First-principles data

Within r²SCAN, intrinsic part, bands filled at 300 K, BiSbAs in P-3m1 is found to have an intrinsic spin Hall conductivity calculated with r²SCAN of 697 ħ/e S/cm and a σ$_{SH}$ (r2SCAN, spin ∥ spin current) of 199 ħ/e S/cm. Within r²SCAN, intrinsic part, bands filled at 300 K, Re2Os in P63/mmc is found to have an intrinsic spin Hall conductivity calculated with r²SCAN of -38 ħ/e S/cm and a σ$_{SH}$ (r2SCAN, spin ∥ spin current) of 56 ħ/e S/cm. Within r²SCAN, intrinsic part, bands filled at 300 K, Pd8Ge in I4/mmm is found to have an intrinsic spin Hall conductivity calculated with r²SCAN of 625 ħ/e S/cm and a σ$_{SH}$ (r2SCAN, spin ∥ spin current) of 89 ħ/e S/cm. Within r²SCAN, intrinsic part, bands filled at 300 K, tetragonal Pa$_{2}$AlGe$_{5}$ in P4/mmm is found to have an intrinsic spin Hall conductivity calculated with r²SCAN of -526 ħ/e S/cm and a σ$_{SH}$ (r2SCAN, spin ∥ spin current) of 51 ħ/e S/cm. Within r²SCAN, intrinsic part, bands filled at 300 K, La2PoTe3 in P-4m2 is found to have an intrinsic spin Hall conductivity calculated with r²SCAN of -21 ħ/e S/cm and a σ$_{SH}$ (r2SCAN, spin ∥ spin current) of 127 ħ/e S/cm. Within r²SCAN, intrinsic part, bands filled at 300 K, trigonal PbPt$_{2}$Te$_{3}$ in P$\bar{3}$m1 is found to have an intrinsic spin Hall conductivity calculated with r²SCAN of 86 ħ/e S/cm and a σ$_{SH}$ (r2SCAN, spin ∥ spin current) of 130 ħ/e S/cm. Within r²SCAN, intrinsic part, bands filled at 300 K, orthorhombic Pt$_{3}$Ge$_{2}$ in Cmcm is found to have an intrinsic spin Hall conductivity calculated with r²SCAN of 469 ħ/e S/cm and a σ$_{SH}$ (r2SCAN, spin ∥ spin current) of 116 ħ/e S/cm. cubic HfTi$_{3}$W$_{2}$Al$_{2}$ in Pn$\bar{3}$m was studied in r²SCAN, intrinsic part, bands filled at 300 K, where its intrinsic spin Hall conductivity calculated with r²SCAN equals 392 ħ/e S/cm and its σ$_{SH}$ (r2SCAN, spin ∥ spin current) equals 0 ħ/e S/cm.